Boltzmann equation in r2SCAN+U predicts that orthorhombic MgVSiO4 (space group #62) has a share of the lattice thermal conductivity that is tunnelling between modes at 300 K by the Boltzmann equation in r2SCAN+U of 4.00 % and a mean width of the phonons, as a share of their frequency, at 300 K by the Boltzmann equation in r2SCAN+U of 1.00 %.